First-principles data

[transition-state theory on optB88-vdW//r2SCAN+rVV10] bare NiSi(010) slab cut from the Pnma cell with b as its shortest edge, reaction aniline → NHPh* + H* (by N-H scission), 1.13 nm² surface unit cell, gas-phase pressure of 10 Pa (remark: r2SCAN+rVV10 missed its lab check on sticking probabilities; the slab has a lower form): Arrhenius activation energy of the reaction from the adsorbed state (250 °C) = 0.75 eV, log10 of the rate constant of the reaction from the adsorbed state in s⁻¹ (250 °C) = 5.8, log10 of the reverse rate constant in s⁻¹ (250 °C) = 12.1, log10 of the reaction probability per collision (250 °C) = 0.0
[transition-state theory on rev-vdW-DF2//r2SCAN+rVV10] bare (0001) face of ruthenium, reaction Hf(NMe2)4 → C8H23HfN4* + H* (by C-H scission; Hf(NMe2)4 = tetrakis(dimethylamido)hafnium) at a full inhibitor layer of 1,2,4-triazole (bound by triazole → C2H3N3*; 3.8 per nm²), 1.57 nm² surface unit cell, gas-phase pressure of 10 Pa (remark: not checked against measurements; with estimated vibrations): Arrhenius activation energy of the reaction from the adsorbed state (250 °C) = 0.42 eV, log10 of the rate constant of the reaction from the adsorbed state in s⁻¹ (250 °C) = 4.6, log10 of the reverse rate constant in s⁻¹ (250 °C) = 11.1, log10 of the reaction probability per collision (250 °C) = -8.3
[transition-state theory on ωB97M-V//r2SCAN+rVV10] a-Si3N4 with an areal density of 4.3 per nm² for NH2 and 4.3 per nm² for NH, reaction [C2H3O2]* + HfCpCl3 → Cl* + [C2H3O2]Hf(C5H5)Cl2 (HfCpCl3 = trichloro(cyclopentadienyl)hafnium) at a full inhibitor layer of acetic acid (bound by AcOH + NH2* → C2H3O2* + NH3; 4.3 per nm²), 1.16 nm² surface unit cell, gas-phase pressure of 10 Pa (remark: not checked against measurements; from a constrained structure, not a true saddle; its edge-sharing tetrahedra may be unusually reactive; one patch of a glass that a learned potential made; the slab has a lower form; the true top may be higher; with estimated vibrations): Arrhenius activation energy of the reaction from the adsorbed state (250 °C) = 1.52 eV, log10 of the rate constant of the reaction from the adsorbed state in s⁻¹ (250 °C) = -1.5, log10 of the reaction probability per collision (250 °C) = -10.3
[transition-state theory on r2SCAN+rVV10] bare (100) face of TiN, reaction RuCp2 → C10H9Ru* + H* (by C-H scission, on the surface's metal atoms; RuCp2 = bis(cyclopentadienyl)ruthenium) at a full inhibitor layer of aniline (bound by aniline → C6H6N* + ½ H2; 4.5 per nm²), 1.78 nm² surface unit cell, gas-phase pressure of 10 Pa (remark: not checked against measurements; from a constrained structure, not a true saddle; its electronic state is in doubt; with estimated vibrations): Arrhenius activation energy of the reaction from the adsorbed state (250 °C) = 3.69 eV, log10 of the prefactor of the reaction from the adsorbed state in s⁻¹ (250 °C) = 12.8, log10 of the rate constant of the reaction from the adsorbed state in s⁻¹ (250 °C) = -22.8
[transition-state theory on ωB97M-V//r2SCAN+rVV10] a-SiO2 in the dried state (surface concentration of free OH: 1.4/nm²) with Si sites that are strained and exposed, reaction SiH3Cl → SiH3* + Cl*, 1.45 nm² surface unit cell, gas-phase pressure of 10 Pa (remark: r2SCAN+rVV10 missed its lab check on sticking probabilities; one patch of a glass that a learned potential made; the slab has a lower form): Arrhenius activation energy of the reaction from the adsorbed state (250 °C) = 0.67 eV, log10 of the rate constant of the reaction from the adsorbed state in s⁻¹ (250 °C) = 5.4, log10 of the reverse rate constant in s⁻¹ (250 °C) = -17.3, log10 of the reaction probability per collision (250 °C) = -6.3
[transition-state theory on ωB97M-V//r2SCAN+rVV10] amorphous HfO2 surface with an OH density of 6.7 nm⁻², reaction O-H* + Hf(NMe2)4 → O-Hf(NMe2)3* + HNMe2 (Hf(NMe2)4 = tetrakis(dimethylamido)hafnium) at a full inhibitor layer of trichloro(propyl)silane (bound by Si(nPr)Cl3 + H* → SiC3H7Cl2* + HCl; 2.5 per nm²), less one molecule per cell,, 1.19 nm² surface unit cell, gas-phase pressure of 10 Pa (remark: not checked against measurements; a surface atom is drawn up, over an unknown barrier; from a constrained structure, not a true saddle; one patch of a glass that a learned potential made; the top may be a constrained point on the way into the layer; with estimated vibrations): Arrhenius activation energy of the reaction from the adsorbed state (250 °C) = 1.25 eV, log10 of the rate constant of the reaction from the adsorbed state in s⁻¹ (250 °C) = -2.2, log10 of the reverse rate constant in s⁻¹ (250 °C) = 1.8, log10 of the reaction probability per collision (250 °C) = -11.6
[transition-state theory on rev-vdW-DF2//r2SCAN+rVV10] bare W(110), reaction MoOCl4 → MoOCl3* + Cl* at a full inhibitor layer of butylphosphonic acid (bound by BuPO3H2 → PC4H10O3* + ½ H2; 5.4 per nm²), less one molecule per cell,, 1.48 nm² cell, gas at 10 Pa (remark: not checked against measurements; each molecule is taken to wait as the bound ion; the adsorbed precursor is ionized, so this holds only at about one per cell; the inhibitors move aside, over an unknown barrier; the reference layer relaxed to a lower form; with estimated vibrations): Arrhenius activation energy of the reaction from the adsorbed state (400 °C) = 1.20 eV, log10 of the rate constant of the reaction from the adsorbed state in s⁻¹ (400 °C) = 2.8, log10 of the forward rate per site in s⁻¹, ignoring the reverse reaction (400 °C) = 2.8
[transition-state theory on r2SCAN+rVV10] bare (111) face of copper, reaction C6H9* + H2O → hexyne + OH* at a full inhibitor layer of 3-hexyne (bound by hexyne → C6H9* + ½ H2; 2.7 per nm²), 1.48 nm² surface unit cell, gas-phase pressure of 10 Pa (remark: this method missed its lab check on layers' densities and losses; a higher saddle may lie on the way): Arrhenius activation energy of the reaction from the adsorbed state (250 °C) = 0.49 eV, log10 of the prefactor of the reaction from the adsorbed state in s⁻¹ (250 °C) = 10.6, log10 of the rate constant of the reaction from the adsorbed state in s⁻¹ (250 °C) = 5.9, log10 of the reverse rate constant in s⁻¹ (250 °C) = 2.5, log10 of the reaction probability per collision (250 °C) = -5.8